Simulation summary

Within r2SCANh, C3H3IN2O3 (space group P21/m) is found to have a calculated direct band gap of 3.711 eV. Within evGW@r2SCAN, monoclinic Al₂HfF₈ (space group C2/m) ((010) plane strained biaxially by -1%) is found to have a calculated direct band gap of 7.683 eV. monoclinic tristrontium tungstate (Sr₃WO₆) (space group C2/m) was studied in r2SCAN0, where its calculated direct band gap equals 5.673 eV. Within SCAN, rhombohedral Bi₂CdK₂Rb₂ (space group R-3m) is found to have a calculated direct band gap of 0.640 eV. C14H14Cl2N2OZn (space group P-1) was studied in HSE06+D3, where its calculated direct band gap equals 2.851 eV. Within GGA-PBEsol, rhombohedral WY₆O₁₂ (space group R-3) is found to have a calculated direct band gap of 3.102 eV. Within DFT-LDA, rhombohedral Sn₂RbTlO₃ (space group R-3m) (in the CsRbSn₂O₃ lattice) is found to have a calculated direct band gap of 1.617 eV. orthorhombic GeN (space group Pnnm) was studied in HSE (remark: doubtful: the cell may not be fully relaxed), where its calculated direct band gap equals 2.100 eV, its Voigt–Reuss–Hill shear modulus equals 67.18 GPa and its Young's modulus E in the Hill approximation equals 159.3 GPa. Within HSE, rhombohedral CuNa₅As₂ (space group R-3m) is found to have a calculated direct band gap of 1.216 eV. Within B3LYP, orthorhombic In₆P₄SbAs (space group C222) is found to have a calculated direct band gap of 0.986 eV. Within PBEsol+D3(BJ), BaCuPS4 (space group I-4) is found to have a calculated direct band gap of 1.938 eV. Within HSE, orthorhombic InScYN₃ (space group Imm2) (uniaxial strain ∥ [001]: +1.5%) is found to have a calculated direct band gap of 2.587 eV. Within HSE, monoclinic ordered Hg₀.₄Zn₀.₆Se₀.₆Te₀.₄ (space group Cm) is found to have a calculated direct band gap of 0.865 eV. trigonal SnCd₃Pb₂S₆ (space group P3m1) was studied in HSE, where its calculated direct band gap equals 1.073 eV and its median photon energy hν for optical transitions equals 3.689 eV. Within HSE, rhombohedral Al₄In₃P₄As₃ (space group R3m) (pressure: 6 GPa) is found to have a calculated direct band gap of 1.909 eV. Experiment gives unstrained Al2SiO5 (kyanite, P-1) a band gap of 9.4 eV (300 K, normal-incidence specular reflectance). Within r²SCAN, kyanite (Al₂SiO₅) (uniaxial strain ∥ [010]: -1.5%) is found to have a calculated direct band gap of 6.837 eV. InVO4 (space group Cmcm) was studied in DSH, where its calculated direct band gap equals 6.437 eV. triclinic C₂₈H₁₄I₂N₄ (space group P-1) was studied in M06-SX, where its calculated direct band gap equals 0.504 eV. Within evGW0@r2SCAN, cubic BiInCs₂I₆ (space group Fm-3m) is found to have a calculated direct band gap of 0.975 eV. tetragonal TiZrHfO₆ (space group I4mm) was studied in sX-LDA, where its calculated direct band gap equals 3.160 eV. Within r2SCANh, orthorhombic ordered CdS₀.₂₅Se₀.₇₅ (space group Pmm2) (in the Hg₄SSe₃ lattice) is found to have a calculated direct band gap of 1.587 eV. Within M05-2X, tetragonal GaAuS₂ (space group P4₂/m) (in the AuAlS₂ lattice) is found to have a calculated direct band gap of 6.870 eV. Within GAM, SbInF6 (space group R-3) (remark: doubtful: it relaxed to a cell whose proportions differ from the given one's by over 8%) is found to have a calculated direct band gap of 3.580 eV. Within DD-RSH-CAM, trigonal Ta₃NaK₂O₉ (space group P-3m1) is found to have a calculated direct band gap of 4.572 eV. monoclinic LiCsTeBr₄Cl₂ (space group C2) (pressure: 4 GPa) was studied in sX-LDA, where its calculated direct band gap equals 2.841 eV. monoclinic IrPTe (space group P2₁/c) was studied in RS-DDH, where its calculated direct band gap equals 1.341 eV. monoclinic C₃H₅N₃O₄ (space group Cc) (pressure: 1.5 GPa) was studied in HSE06+D3(BJ), where its calculated direct band gap equals 5.183 eV. Within HSE12, rhombohedral calcium hafnium sulfide (CaHfS₃) (space group R-3) is found to have a calculated direct band gap of 3.732 eV and a median photon energy hν for optical transitions of 6.952 eV. monoclinic Nb₁₃LiO₃₃ (space group C2/m) ([100], [010] shear strain component = +2.25%) was studied in GGA-PBEsol (remark: doubtful: the cells may differ in a second way, such as a distortion that only some of them made, so their differences needn't come from the stated change), where its calculated direct band gap equals 2.219 eV. orthorhombic trifluorophosphine sulfide (PSF₃) (space group Pmn2₁) (pressure: 6 GPa) was studied in DFT-LDA, where its calculated direct band gap equals 4.502 eV. Within PBEsol+D3, triclinic InTeF (space group P-1) is found to have a calculated direct band gap of 0.859 eV. BaSiF6 (space group R-3) (on the lattice of SrSiF6) was studied in r²SCAN, where its calculated direct band gap equals 8.780 eV.